* Mg3ZrIr4 in P4/mmm: DFT (r2SCAN) minimum magnesium–iridium bond distance d_min 2.70 angstrom, minimum zirconium–iridium bond distance d_min 2.74 angstrom
* BaCa3Pt in Pmn2_1: r2SCAN+rVV10 density of states at the Fermi level with spin-orbit coupling 0.64 per eV per atom